Calculated properties

crystal  symmetry  system  theory  remark  vertical photoionization energy for hole emission from charge state 0 [eV]
HfZrO4  Pc  Mg on Hf's site next to interstitial H, net spin 1 μB at charge 0 and 0 μB at charge -1, in a metastable form at charge -1  DD-r2SCAN  one charge is never the lowest (negative U); the host also self-traps holes; such values missed their lab check  2.91